DFT results

| crystal | space group | method | result |
|---|---|---|---|
| Y₃Zr₇Si₈ | P1 | r2SCAN, from the elastic constants | compressional wave speed in the polycrystal 6.50 km s⁻¹; transverse elastic wave velocity vt of the polycrystalline material 3.83 km s⁻¹; Debye temperature θD calculated from elastic constants 466 K |
| Er3Nb2B10 | P6/mmm | PBE | shear modulus G 208 GPa; Young's modulus (Y) 472 GPa |